{"formula": "Mo2O2Cl8 as a crystalline solid", "case": "molecular solid, P-1, 1 f.u. per primitive cell", "xc": "rev-vdW-DF2", "⟨Mo–O⟩ [angstrom]": 1.671, "⟨Mo–Cl⟩ [angstrom]": 2.445, "smallest intermolecular Cl–Cl separation [angstrom]": 3.51, "intermolecular d_min(Cl···O) [angstrom]": 3.31, "smallest intermolecular O–O separation [angstrom]": 3.34, "intermolecular d_min(Mo···O) [angstrom]": 3.82}
{"formula": "C–S pair (neutral atoms, isolated)", "case": "CM-frame energies, classical scattering off the repulsive wall of the lowest electronic state found", "xc": "scalar-relativistic r²SCAN", "remark": "not checked against measurements", "momentum-transfer cross section at 100 eV [Å²]": 1.97, "momentum-transfer cross section at 300 eV [Å²]": 1.00, "momentum-transfer cross section at 1000 eV [Å²]": 0.407}
{"formula": "Σ85 (13 1 0)[001] symmetric tilt grain boundary in bcc Mo", "xc": "PBEsol", "remark": "not checked against measurements; may depend on the cell's size", "separation work [J m⁻²]": 5.99}
{"formula": "Si(100)-(2×1):H with one H bonded to each Si of every dimer", "case": "band of the umbrella of CH3 bonded to N (4 modes per cell) at the reacting site after the step Si-H* + HfCp(NMe2)3 → Si-Hf(C5H5)(NMe2)2* + HNMe2, 1.2 nm² surface cell", "xc": "PBEsol", "remark": "the product may have lower forms", "harmonic vibrational frequency (intensity-weighted average) [cm^-1]": 1366}